First-principles data

formula & symmetry & case & functional & remark & result \\
\hline
zinc-blende AlN co-doped with 2.08% Be on the cation sublattice and 2.08% O on the anion sublattice & - & stress-free, one quasi-random Al47BeN47O cell & PBEsol & not checked against measurements & a-axis lattice constant 4.370 angstrom \\
gas-phase reaction W(CO)5(py) → W(CO)5 + pyridine & - & py: pyridine & CCSD(T)//PBE0-D3(BJ) & - & ΔH$_{diss}$(298 K) of the bond 162.9 kJ mol⁻¹ \\
single Ta adatom on clean TiN(100) & - & - & RPBE & the same calculation in r2SCAN+rVV10 missed its lab check on metal adatoms; the program warned about an electronic state & adsorption energy relative to the free atom (negative = bound) -3.415 eV \\
β-gallia & #12 & pair made of a N substitutional on O and a N substitutional on O, charge 0, at a 3-fold site of O, C2h symmetry, atom: the other of the defect's two N, with 1 N and 3 Ga as neighbours & r²SCAN & - & on-site force constant along the stiffest axis (all other atoms fixed) 23.0 eV/Å²; on-site force constant along the intermediate principal axis (all other atoms fixed) 22.8 eV/Å²; on-site force constant along the softest direction (all other atoms fixed) 20.1 eV/Å² \\
diffusion of the Si self-interstitial along the coincidence interface of tetragonal WSi2(110) with Si-terminated 3C-SiC(111) & - & matched at 4:9 surface cells, rotated by 0.2°, SiC strained by -1.7% and -2.5% & PBEsol & the same calculation in r2SCAN missed its lab check; an idealized interface & E$_{seg}$ relative to the same defect in bulk WSi$_{2}$ (negative = bound) -3.90 eV \\
the reaction CH3NCCH2* → CH3NCCH* + H* on Al-terminated RuAl(100) & - & - & r²SCAN+rVV10//rev-vdW-DF2 & not checked against measurements & surface reaction energy ΔE, each adsorbate in its own cell 0.66 eV \\
CH$_{2}$C(C)CC(CH)CH* → CH$_{2}$C(C)CCCH* + CH* on Ru(10-15) & - & - & harmonic transition-state theory on optB88-vdW//rev-vdW-DF2 & the same calculation in rev-vdW-DF2 missed its lab check on barriers & log10(k$_{f}$/s⁻¹) at 200 °C 6.7; log10(k$_{f}$/s⁻¹) at 300 °C 7.9; log10(k$_{f}$/s⁻¹) at 400 °C 8.7; 300 °C reverse rate constant per site at unit coverages, log10(k/s⁻¹) -0.2 \\
gaseous CoBr3 & - & name: cobalt tribromide & CCSD(T)//ωB97X-D3(BJ) & not checked against measurements; not a one-electron transition, so may not be a spectrum's first strong band & EA_vert 4.14 eV; vertical detachment energy (VDE) of the anion 4.76 eV \\
zinc-blende gallium monophosphide & - & S substitutional on P & r²SCAN & - & sulfur Bader net charge at a total defect charge of +1 -0.95 e; sulfur Bader net charge at a total defect charge of 0 -0.95 e \\
gas-phase dissociative electron attachment e⁻ + GaH(OMe)2 → Ga(OMe)2 + H⁻ & - & - & PBE0-D3(BJ)//ωB97X-D3(BJ) & not checked against measurements & 0 K thermochemical threshold energy 2.65 eV \\
Ca + Sr system (two neutral atoms in free space) & - & lowest electronic state found, relative to the separate atoms & scalar-relativistic LDA & not checked against measurements & pair potential V(r) at r = 1.2 Å 65.25 eV; pair potential V(r) at r = 1.3 Å 45.77 eV; pair potential V(r) at r = 1.4 Å 32.35 eV; pair potential V(r) at r = 1.5 Å 22.94 eV; pair potential V(r) at r = 1.6 Å 16.39 eV; pair potential V(r) at r = 1.8 Å 8.615 eV \\
GaN (wurtzite) & - & stress-free, single domain & HSE06 & not checked against measurements & piezoelectric constant e$_{33}$ 0.77 C/m2; piezoelectric constant e$_{31}$ -0.42 C/m2; piezoelectric constant e$_{15}$ -0.30 C/m2; e31,f -0.61 C/m2 \\
the gas-phase dissociative ionization e⁻ + La(NH2)2 → La(NH2)⁺ + NH2 + 2 e⁻ & - & - & B2GP-PLYP-D3(BJ)//ωB97X-D3(BJ) & not checked against measurements & 0 K thermochemical threshold energy 9.17 eV \\
amorphous In-Ga-Zn oxide (In:Ga:Zn = 4:1:1) & - & O atom (bonded to 3 In and 1 Zn at 1.95 to 2.24 Å), defect-free, quenched sample 3 & LAK on r²SCAN geometries & such values missed their lab check; a learned potential made the glass & NQCC C_Q for ¹⁷O 1.71 MHz \\
gas-phase reaction Ru(PhEt)(cod) → Ru(cod) + PhEt & - & PhEt: ethylbenzene, cod: 1,5-cyclooctadiene & a collision-limit estimate on CCSD(T)//PBE0-D3(BJ) & not checked against measurements & upper bound on log10(k∞/s⁻¹) at 200 °C -10.9; upper bound on log10(k∞/s⁻¹) at 300 °C -5.4; upper bound on log10(k∞/s⁻¹) at 400 °C -1.6 \\
Cu(hfac)2 adsorbed on Al-terminated θ-CuAl2(001) precovered with 2.7 CH3 per nm² & - & 1.83 nm² cell, hfac: hexafluoroacetylacetonate & RPBE//rev-vdW-DF2 & the same calculation in rev-vdW-DF2 missed its lab check on clean surfaces; the surface itself rearranges; it may split as it lands & adsorption energy (negative values indicate binding) -2.60 eV; ΔE$_{ads}$ relative to the clean surface (positive = weaker adsorption) 0.68 eV \\
Sn_Ir in IrSi(011) (Si-terminated, site depth 0.8 Å) & - & axes b < a < c, Sn relaxes off the site & rev-vdW-DF2 & this method missed its lab check on pure metals & substitution energy E$_{sub}$ (Sn from solid α-Sn, Ir to solid Ir) 0.22 eV \\
O_i at the CoSi$_{2}$(111)/3C-SiC(111) CSL interface (both surfaces Si-terminated) & - & one solute atom per 1.10 nm², matched at 9:13 surface cells, rotated by 13.9°, SiC strained by 1.5% and 1.5% & r²SCAN & not checked against measurements; an idealized interface, with no sites tried inside the SiC & minimum segregation energy over all sites, referenced to an interstitial site in bulk CoSi$_{2}$ (negative = attractive) -1.91 eV \\
wurtzite GaN with Si on 18.8% of the cation sites and compensating vacancies on 6.25% of the cation sites & - & stress-free, one quasi-random Ga36Si9N48 cell, uniform polarization reversal through the layered hexagonal structure & r²SCAN+rVV10 & this method missed its lab check; real films switch at far lower fields & intrinsic coercive field from the maximum slope of the switching path, forward 41.5 MV/cm; intrinsic coercive field for backward switching, from the steepest slope of the energy path 44.4 MV/cm \\
hydroxylated (101) surface of α-cristobalite SiO$_{2}$, 4.9 OH nm⁻², all single silanols & - & reaction O-Si(nPr)Cl2* + H2O + H2O → O-Si(nPr)Cl(OH)* + HCl + H2O (co-reactant's ligand exchange; following O-H* + Si(nPr)Cl3 → O-Si(nPr)Cl2* + HCl; the grafted Si is bonded to one O of the surface), 1.63 nm² cell & transition-state theory on HSE06-D3(BJ)//r²SCAN+rVV10 & r2SCAN+rVV10 missed its lab check on barriers; a higher saddle may lie on the way; a lower path may exist & lg(k/s⁻¹), adsorbed state → TS, at 100 °C 1.0; lg(k/s⁻¹), adsorbed state → TS, at 200 °C 3.7; lg(k/s⁻¹), adsorbed state → TS, at 300 °C 5.4; lg(k/s⁻¹), adsorbed state → TS, at 400 °C 6.7 \\
bilayer of WSSe (Se-W-S from the bottom) on MoSe2 sliding from AbA BaB to AbA CbC stacking & - & sites lettered from the bottom, anions in capitals, strained to a common lattice & LDA & not checked against measurements & maximum interlayer shear stress τ$_{max}$ (from AbA BaB stacking) 873 MPa \\
gas-phase dissociative ionization e⁻ + TaCl5(SMe2) → TaCl4(SMe2) + Cl⁺ + 2 e⁻ & - & - & B2GP-PLYP-D3(BJ)//ωB97X-D3(BJ) & not checked against measurements & 0 K thermochemical threshold energy 16.62 eV \\
amorphous InGaZnO$_{4}$ with a low mass density of 5.24 g cm⁻³ & - & In atom (bonded to 5 O at 2.05 to 2.23 Å), defect-free, quenched sample 1 & r²SCAN & such values missed their lab check, which had only other elements; a learned potential made the glass & C_Q (e²qQ/h) of ¹¹⁵In 204 MHz; EFG asymmetry parameter η 0.75 \\
bulk ZnF2 & P42/mnm & etch reaction ZnF2(s) + 2 Hhfac(g) → Zn(hfac)2(g) + 2 HF(g) & r²SCAN+rVV10 & a structure isn't fully relaxed & net reaction energy per atom removed 1.52 eV \\